DFT results

amorphous InGaZnO₄, Ga atom (bonded to 4 O; 3.81 Å from the defect) at an O vacancy holding two H (charge +2; as one H on metal and a hydroxyl; the missing O was bonded to 3 In and 1 Zn; nearest metals In at 2.0 Å, In at 2.3 Å, In at 2.4 Å, Zn at 2.4 Å and Zn at 3.0 Å)
functional: HSE06 on r²SCAN geometries
remark: such values missed their lab check; a learned potential made the glass
⁷¹Ga quadrupolar coupling constant C_Q: -14.2 MHz

amorphous Ga₂O₃, Ga atom (bonded to 4 O at 1.83 to 1.89 Å), defect-free, quenched sample 4
functional: r²SCAN with semicore states
remark: such values missed their lab check; a learned potential made the glass; the sign means little, as η is near 1
⁷¹Ga quadrupolar coupling constant C_Q: 11.1 MHz